First-principles data

According to r2SCAN, trigonal LiBe$_4$Al$_3$N$_6$ in P$\bar{3}$m1 has an energy of formation of -1.24 eV per atom.

At the r2SCAN+rVV10 level, tetragonal Pb$_2$ThO$_4$ in P4/nmm shows an energy of formation of -2.53 eV per atom.

At the r2SCAN+rVV10 level, trigonal copper(I) iodide in P3m1 shows an energy of formation of -0.18 eV per atom. In the lab, CuI (marshite, F-43m) shows a formation enthalpy of -67.8 kJ/mol (298 K).

According to PBE, tetragonal La$_2$HfN$_3$Cl in P4/nmm has an energy of formation of -1.75 eV per atom.

At the r2SCAN level, orthorhombic GdPd$_2$Ga in Pnma shows an energy of formation of -0.89 eV per atom.

At the r2SCAN level, orthorhombic ordered Rb$_{0.5}$K$_{0.5}$PaSi$_2$O$_7$ in Amm2 shows an energy of formation of -3.20 eV per atom.

At the r2SCAN level, orthorhombic HfNbF$_3$ in Pmmm shows an energy of formation of -2.05 eV per atom.

At the r2SCAN level, elpasolite Cs2NaYF6 in Fm-3m shows an energy of formation of -3.60 eV per atom.

According to r2SCAN+U+rVV10, triclinic FeThBr$_6$ in P1 has an energy of formation of -1.50 eV per atom.

According to r2SCAN+rVV10, orthorhombic AgBiPd$_2$O$_6$ in Cmmm has an energy of formation of -0.64 eV per atom.

According to PBE, cubic AlB$_6$ in Pm$\bar{3}$m has an energy of formation of 0.33 eV per atom.

According to r2SCAN+U, rhombohedral rubidium niobate in R3m has an energy of formation of -2.79 eV per atom.